PBEsol gives a (111)-oriented Si surface (slab thickness 9.4 Å, H-passivated) a distance between the film's outermost nuclei other than H of 7.009 Å and a shortest distance between two atoms other than H of 2.347 Å. PBE gives a (11-20)-oriented ordered Sn0.5Ge0.25Si0.25 surface (space group #160) (slab thickness 6.5 Å, H-passivated) a distance between the film's outermost nuclei other than H of 4.298 Å and a shortest distance between two atoms other than H of 2.408 Å. PBEsol predicts that the (100) surface of SnSi5 (space group I-4m2) (7.9 Å film, hydrogen-capped) has a distance between the film's outermost nuclei other than H of 6.114 Å and a shortest distance between two atoms other than H of 2.342 Å. PBEsol gives a (110)-oriented ordered Sn0.25Si0.25Ge0.5 surface (space group #122) (slab thickness 6.2 Å, H-passivated) a distance between the film's outermost nuclei other than H of 4.281 Å and a shortest distance between two atoms other than H of 2.384 Å. PBEsol gives a (11-20)-oriented Sn2SiGe3 surface (space group #156) (slab thickness 4.2 Å, H-passivated) a distance between the film's outermost nuclei other than H of 2.230 Å and a shortest distance between two atoms other than H of 2.385 Å. PBEsol predicts that a (11-20)-oriented GeSi2 surface (space group #164) (slab thickness 7.8 Å, H-passivated) has a distance between the film's outermost nuclei other than H of 5.855 Å and a shortest distance between two atoms other than H of 2.342 Å. r2SCAN gives the (110) surface plane of cubic diamond (C) (slab thickness 18.9 Å, H-passivated) a distance between the film's outermost nuclei other than H of 17.57 Å and a shortest distance between two atoms other than H of 1.521 Å. PBEsol predicts that a (110)-oriented 3C-SiC surface (space group #216) (slab thickness 6.2 Å, H-passivated) has a distance between the film's outermost nuclei other than H of 4.608 Å and a shortest distance between two atoms other than H of 1.871 Å. PBE predicts that the (001) surface of diamond-cubic Ge (space group Fd-3m) (10.1 Å film, hydrogen-capped) has a distance between the film's outermost nuclei other than H of 8.502 Å and a shortest distance between two atoms other than H of 2.468 Å. r2SCAN predicts that a (001)-oriented Ge2Si surface (space group #15) (slab thickness 12.9 Å, H-passivated) has a distance between the film's outermost nuclei other than H of 10.42 Å and a shortest distance between two atoms other than H of 2.345 Å. r2SCAN predicts that a (111)-oriented diamond cubic Sn surface (slab thickness 15.1 Å, H-passivated) has a distance between the film's outermost nuclei other than H of 12.19 Å and a shortest distance between two atoms other than H of 2.826 Å. PBEsol predicts that the (10-11) surface of SnGe2 (space group P-3m1) (10.3 Å film, hydrogen-capped) has a distance between the film's outermost nuclei other than H of 7.929 Å and a shortest distance between two atoms other than H of 2.452 Å.